DFT results

Within r2SCAN, ordered Ge0.5Si0.5O2 (P312, No. 149) is found to have an energy difference ΔE with respect to the P63 ordered configuration of -1.270 meV atom⁻¹.